Calculated properties

DFT-PBEsol predicts that Ta2NbWC3 (R3m) has an elastic constant C33 of 527.6 GPa, an elastic constant C44 of 143.9 GPa, a Poisson's ratio (Hill average) of 0.280, a longitudinal speed of sound in a polycrystal of 6.220 km/s, a transverse speed of sound in a polycrystal of 3.440 km/s and an elastic Debye temperature of 500.6 K.
DFT-PBEsol predicts that Y6GaSb2 (P-62m) has an elastic constant C33 of 87.35 GPa, an elastic constant C44 of 42.11 GPa, a Poisson's ratio (Hill average) of 0.277, a longitudinal speed of sound in a polycrystal of 4.316 km/s, a transverse speed of sound in a polycrystal of 2.396 km/s and an elastic Debye temperature of 265.8 K.
DFT-PBEsol gives Cu3KRb2As2 (R-3m, no. 166) an elastic constant C33 of 48.44 GPa, an elastic constant C44 of 11.03 GPa, a Poisson's ratio (Hill average) of 0.342, a longitudinal speed of sound in a polycrystal of 2.892 km/s, a transverse speed of sound in a polycrystal of 1.417 km/s and an elastic Debye temperature of 160.4 K.
vdW-DF-C09 gives AuPtCa4 (P4/mmm, no. 123) an elastic constant C33 of 87.70 GPa, an elastic constant C44 of 6.33 GPa, a Poisson's ratio (Hill average) of 0.371, a longitudinal speed of sound in a polycrystal of 3.442 km/s, a transverse speed of sound in a polycrystal of 1.559 km/s and an elastic Debye temperature of 171.0 K.
DFT (LDA) gives Bi2ZnK2Cs2 (R-3m, no. 166) an elastic constant C33 of 34.86 GPa, an elastic constant C44 of 3.70 GPa, a highest zone-centre vibration of the computed cell of 263.3 cm⁻¹, a Poisson's ratio (Hill average) of 0.309, a longitudinal speed of sound in a polycrystal of 2.288 km/s and a transverse speed of sound in a polycrystal of 1.202 km/s.
DFT-PBEsol gives ZrSc2Ba3O9 (P-3m1, no. 164) an elastic constant C33 of 214.9 GPa, an elastic constant C44 of 82.95 GPa and a Poisson's ratio (Hill average) of 0.276.
DFT-PBEsol predicts that ZnRu6Hf (P-6m2, no. 187) has an elastic constant C33 of 438.7 GPa, an elastic constant C44 of 77.42 GPa, a highest zone-centre vibration of the computed cell of 245.2 cm⁻¹, a Poisson's ratio (Hill average) of 0.351, a longitudinal speed of sound in a polycrystal of 5.442 km/s and a transverse speed of sound in a polycrystal of 2.608 km/s.
DFT-PBEsol gives AuIr2Y3Mg3 (P-62m, no. 189) an elastic constant C33 of 121.2 GPa, an elastic constant C44 of 40.94 GPa, a Poisson's ratio (Hill average) of 0.344, a longitudinal speed of sound in a polycrystal of 4.059 km/s, a transverse speed of sound in a polycrystal of 1.980 km/s and an elastic Debye temperature of 241.6 K.